Calculated properties

Calculations on a neutral Mo vacancy (V<sub>Mo</sub>) (site 1 of 2) in orthorhombic NbWMo<sub>2</sub>Se<sub>8</sub> (niobium tungsten molybdenum selenide) [Pmm2, orthorhombic] (24-atom supercell, referenced to the pure elements) with LAK (remark: doubtful: it includes the strain energy of another functional's geometry) yield a defect formation energy of 5.43 eV. With PET-MAD-S 1.6 (machine-learned potential), we obtain for a neutral P vacancy (V<sub>P</sub>) in tetragonal CaAg<sub>2</sub>P<sub>2</sub> (calcium silver phosphide) [I4/mmm, tetragonal] (25-atom supercell, referenced to the pure elements) a defect formation energy of 0.57 eV.